Computed values

orthorhombic Ca₃SeSiC₂ (space group Cmmm, #65) / SevenNet-l3i5 (machine-learned potential) / formation energy -0.22 eV/atom
orthorhombic Cu₂WV (space group Cmmm, #65) / HSE06 / formation energy 0.35 eV/atom
Y2In3Ga3As8 (space group P3m1) / r²SCAN / formation energy -0.57 eV/atom
monoclinic Zn₃SeS₂ (space group Cc, #9) / PBEsol / formation energy -0.77 eV/atom
cubic CuCo₇ (space group Fm-3m, #225) / r2SCAN+rVV10 / formation energy 0.05 eV/atom
cubic Cd₄TeO₃ (space group P-43m, #215) / LAK (remark: doubtful: it includes the strain energy of another functional's geometry) / formation energy -0.98 eV/atom
ZrTiZnGa (space group I-4m2) / rev-vdW-DF2 / formation energy -0.39 eV/atom
AgScSe2 (space group R-3m) / HSE06 / formation energy -1.27 eV/atom
tetragonal Ga₂AgAsSe₂ (space group I-4m2, #119) / PET-MAD-S 1.6 (machine-learned potential) / formation energy -0.49 eV/atom
monoclinic ordered Zr₀.₅Ti₁.₅C (space group Pm, #6) / N12 / formation energy -0.64 eV/atom
Hg4SSe2Te (space group R3m) / r²SCAN / formation energy -0.21 eV/atom
rhombohedral Zn₃CdMgS₅ (space group R3m, #160) / BLYP / formation energy -1.02 eV/atom
rhombohedral AlMg₃Ca₂ (space group R-3m, #166) / PET-OMAD-S (machine-learned potential) / formation energy -0.14 eV/atom
Y3NiZn2Al3 (space group P-62m) / PBEsol / formation energy -0.55 eV/atom
orthorhombic AgSbS (space group Pmn2₁, #31) / r²SCAN / formation energy -0.08 eV/atom
tetragonal NbTlBa₂O₆ (space group I4/m, #87) / rVV10 / formation energy -2.54 eV/atom
trigonal ordered Ga₀.₆₂₅In₀.₃₇₅N (space group P3m1, #156) / r2SCAN+rVV10 / formation energy -0.42 eV/atom
triclinic Al₂Be₂Si₂P₃N₃ (space group P1, #1) / r²SCAN / formation energy -0.70 eV/atom
orthorhombic GaMg₂AsN₄ (space group Pmn2₁, #31) / PET-MAD-S 1.6 (machine-learned potential) / formation energy -0.67 eV/atom
Zr3N2 (space group R-3m) / HSE06 / formation energy -1.54 eV/atom
tetragonal Cu₄Mg₂Ca (space group I4/mmm, #139) / r²SCAN / formation energy -0.05 eV/atom
tetragonal Ru₂GeZn (space group P4/mmm, #123) / LDA / formation energy -0.09 eV/atom
SrCu2Sn2 (space group C2/m) / PBEsol / formation energy -0.38 eV/atom
tetragonal LiRbH₂Cl₄ (space group I422, #97) / SevenNet-0 (machine-learned potential) / formation energy -1.14 eV/atom
tetragonal ZnCs₂F₅ (space group P4/mmm, #123) / SevenNet-l3i5 (machine-learned potential) / formation energy -2.33 eV/atom
HgWO4 (space group C2/c) / r²SCAN / formation energy -1.71 eV/atom [measured: formation enthalpy = -937 kJ/mol, or -1.62 eV/atom (298 K)]
Ti2PtPdCu2Al2 (space group P-4m2) / PBEsol / formation energy -0.64 eV/atom
trigonal WTaS₃Se (space group P3m1, #156) / r2SCAN+rVV10 (remark: doubtful: it includes the strain energy of another functional's geometry) / formation energy -0.99 eV/atom
CuAg2In (space group I4/mmm) / r²SCAN / formation energy 0.03 eV/atom
tetragonal PoGa₂Te₄ (space group I4/m, #87) / r2SCAN+D3(BJ) / formation energy -0.32 eV/atom
Sr2Ir2AlSi (space group P4mm) / SCAN / formation energy -0.75 eV/atom
InGa2B2P5 (space group R3m) / WC (remark: doubtful: it includes the strain energy of another functional's geometry) / formation energy -0.06 eV/atom